Calculated properties

PBEsol run on Mg segregated at the Σ5 (310)[001] symmetric tilt grain boundary in bcc W, solute concentration at the boundary of 1 atom/0.79 nm² (remark: the same calculation in r2SCAN missed its lab check) finished: E_seg,min (from a bulk W substitutional site, negative if bound) = -0.23 eV